First-principles data

Within PBE0@PBE, tetragonal strontium lanthanum gallate [I4mm] (+2% axial strain along [110] at fixed cross-section) is found to have a theoretical band gap of 6.03 eV.